Computed values

r²SCAN run on bismutohauchecornite (Bi2Ni9S8) finished: density = 6.98 g/cm3, signed distance to the hull of all other phases (positive above) = 25 meV atom⁻¹, cohesive energy = 4.09 eV/atom, DOS at the Fermi level = 0.35 per eV per atom
r²SCAN run on SrY2Zr6N9 (C2/m) finished: density = 6.64 g/cm3, signed distance to the hull of all other phases (positive above) = 24 meV atom⁻¹, cohesive energy = 6.70 eV/atom, DOS at the Fermi level = 0.26 per eV per atom
r2SCAN+rVV10 run on RhPSe (P213) finished: density = 7.21 g/cm3, signed distance to the hull of all other phases (positive above) = 19 meV atom⁻¹, cohesive energy = 4.78 eV/atom; vs measured: density 7.26 g/cm³ (pyrite type, 298 K, ordered, X-ray density)
r2SCAN+rVV10 run on Be10Se11 (C2/m) finished: density = 4.27 g/cm3, signed distance to the hull of all other phases (positive above) = 46 meV atom⁻¹, cohesive energy = 4.11 eV/atom
r²SCAN run on Cu2GaAlO4 (P-3m1) finished: density = 5.74 g/cm3, signed distance to the hull of all other phases (positive above) = 11 meV atom⁻¹, cohesive energy = 5.07 eV/atom
r²SCAN run on Lu7HfW11SbO48 (P1) finished: density = 8.23 g/cm3, signed distance to the hull of all other phases (positive above) = 19 meV atom⁻¹, cohesive energy = 6.64 eV/atom
r²SCAN run on CaMgHf2O6 (Pmc21) finished: density = 7.17 g/cm3, signed distance to the hull of all other phases (positive above) = 68 meV atom⁻¹, cohesive energy = 6.85 eV/atom
r²SCAN run on Cs5Ac5Ta6Nb4O35 (P4) finished: density = 7.18 g/cm3, signed distance to the hull of all other phases (positive above) = -2 meV atom⁻¹, cohesive energy = 6.69 eV/atom
r²SCAN run on copper metaborate (CuB2O4) (Pccn) finished: density = 3.93 g/cm3, signed distance to the hull of all other phases (positive above) = 98 meV atom⁻¹, cohesive energy = 5.94 eV/atom; vs measured: CuB2O4 (I-42d): density 3.859 g/cm³ (298 K)
r²SCAN run on Ba3Lu4O9 (R3) finished: density = 8.07 g/cm3, cohesive energy = 6.55 eV/atom
r²SCAN run on Cu11Hg4Si5Te20 (I-42m) finished: density = 6.32 g/cm3, signed distance to the hull of all other phases (positive above) = 4 meV atom⁻¹, cohesive energy = 2.98 eV/atom, DOS at the Fermi level = 0.18 per eV per atom
r²SCAN run on NaGaTaN3 (P63mc) finished: density = 7.37 g/cm3, signed distance to the hull of all other phases (positive above) = 72 meV atom⁻¹, cohesive energy = 5.26 eV/atom
r2SCAN+rVV10 run on Li3Al3SbAsTe2Br2 (Pmm2) finished: density = 3.71 g/cm3, signed distance to the hull of all other phases (positive above) = 28 meV atom⁻¹, cohesive energy = 3.46 eV/atom
r²SCAN run on Heusler Co2TiSi finished: density = 6.91 g/cm3, signed distance to the hull of all other phases (positive above) = -99 meV atom⁻¹, cohesive energy = 5.37 eV/atom, DOS at the Fermi level = 0.20 per eV per atom
r²SCAN run on CuSc23Se24S24 (P1) finished: density = 4.03 g/cm3, cohesive energy = 4.79 eV/atom
r2SCAN+U+rVV10 run on Ag3Co3MnO8 (P2/m) finished: density = 7.07 g/cm3, signed distance to the hull of all other phases (positive above) = 34 meV atom⁻¹
optB88-vdW run on TaNi2Te2 (Pnma) finished: density = 9.08 g/cm3, DOS at the Fermi level = 0.56 per eV per atom
r2SCAN+rVV10 run on Lu3Cu3Sb4 (I-43d) finished: density = 9.62 g/cm3, signed distance to the hull of all other phases (positive above) = 3 meV atom⁻¹, cohesive energy = 4.46 eV/atom
r2SCAN+rVV10 run on (CO2)2(SO3) (C2) finished: density = 1.99 g/cm3, signed distance to the hull of all other phases (positive above) = 41 meV atom⁻¹, cohesive energy = 5.10 eV/atom
r²SCAN run on V5W3Re10Al2 (I4/mmm) finished: density = 15.76 g/cm3, signed distance to the hull of all other phases (positive above) = 6 meV atom⁻¹, cohesive energy = 6.81 eV/atom, DOS at the Fermi level = 0.47 per eV per atom
r2SCAN+rVV10 run on Cd14TiSe16 (P-421m) finished: density = 5.45 g/cm3, signed distance to the hull of all other phases (positive above) = 30 meV atom⁻¹, cohesive energy = 2.91 eV/atom
r2SCANh run on Be15PtSe16 (C2/m) finished: density = 4.90 g/cm3, signed distance to the hull of all other phases (positive above) = 518 meV atom⁻¹
r2SCAN+rVV10 run on LiMg2GaTe4 (Pmn21) finished: density = 4.17 g/cm3, signed distance to the hull of all other phases (positive above) = 10 meV atom⁻¹, cohesive energy = 3.15 eV/atom
r2SCAN+rVV10 run on Cs5Ba4Nb4O16 (Cmmm) finished: density = 5.39 g/cm3, signed distance to the hull of all other phases (positive above) = 54 meV atom⁻¹, cohesive energy = 5.73 eV/atom, DOS at the Fermi level = 0.09 per eV per atom